Simulation summary

According to PBEsol, a (010)-oriented surface of Ga2Al3NP4 in Cm (7.4 Å film) has a calculated minimum direct energy gap of 1.488 eV.

According to PBEsol, a (11-20)-oriented surface of CoCu3 in R-3m (5.0 Å film) has a surface energy of 2.1 J m⁻².